Simulation summary

crystal	symmetry	method	formation energy from the elements [eV atom⁻¹]
orthorhombic SrZr2NbN5	Pbca, #61	DFT-r2SCAN	-1.57
monoclinic CoAu2Te5	P2/m, #10	r2SCAN+rVV10	-0.09
suredaite (PbSnS3)	-	r2SCAN+rVV10	-0.60
orthorhombic CoMnTiO4	Imma, #74	r2SCAN+U	-2.33